Calculated properties

With r²SCAN, we obtain for Ti6NbMoGe4 (C2/m) a lowest ω_opt(Γ) (< 0 if imaginary) of 98.14 cm-1.

Calculations on AuGaO2 (R-3m) (at 15 GPa) with PBEsol yield a DOS near EF (about ±0.2 eV) of 0.040 states/eV per atom.

Calculations on ordered Mg0.375Hg0.625S0.625Te0.375 (P3m1) with r²SCAN yield a density of 5.939 g/cm3, a mean NN distance of 2.602 Å, a lattice parameter a of 4.315 Å, a c-axis length of 28.07 Å and a mean bond length between the Hg site and its 4 nearest neighbours of 2.675 Å.

With MACE-MPA-0 (machine-learned potential), we obtain for Sc3CoAl3Ge2 (P-62m) an isotropic shear modulus μ (Hill approximation) of 67.82 GPa, an E_VRH of 168.8 GPa, a C11 of 182.3 GPa, a C12 of 64.92 GPa, a C13 of 77.27 GPa and a C33 of 187.8 GPa.

Calculations on NbWS4 (Amm2) with HSE06+D3(BJ) (remark: doubtful) yield a volume per atom of 17 Å^3/atom.

Calculations on KLi2F3 (Immm) (+0.8% biaxial strain in the (010) plane) with evGW0@PBEsol yield a calculated minimum direct energy gap of 11.69 eV.

Calculations on LaPdBi2 (P4/nmm) with TASK yield a calculated band gap Eg of 0.0 eV.

With r2SCAN+SOC, we obtain for Au2AgIn2Sn (P-4m2) ((001)-plane biaxial strain: -1.5%) (remark: doubtful) an E_strained − E_unstrained of 1.218 meV atom⁻¹.

Calculations on GaAl3AsBi3 (P3m1) with PBEsol yield a bulk modulus B of 47 GPa.

With revTPSS, we obtain for TlAsF6 (R-3) ((11-20)-plane biaxial strain: +1.5%) a calculated band gap Eg of 5.1 eV.

With LC-ωPBE, we obtain for TlAlPAs (R3m) a calculated band gap Eg of 5.5 eV.

With r²SCAN, we obtain for LuZrTi4Co6 (I4/mmm) a formation enthalpy of -0.4 eV atom⁻¹.

With WC, we obtain for Sr2Ag2AsPO8 (Amm2) a calculated band gap Eg of 1.4 eV.

With Stillinger-Weber (force field), we obtain for ordered ZnS0.4Se0.4Te0.2 (R3m) ((10-10)-plane biaxial strain: -1.5%) a lowest ω_opt(Γ) (< 0 if imaginary) of 46.48 cm-1.

With r²SCAN, we obtain for IrPdCuGa (F-43m) ((001)-plane biaxial strain: +1%) a lowest ω_opt(Γ) (< 0 if imaginary) of 140.7 cm-1.

With PBEsol, we obtain for Sr2HgMoO6 (I4/m) a calculated band gap Eg of 1.4 eV.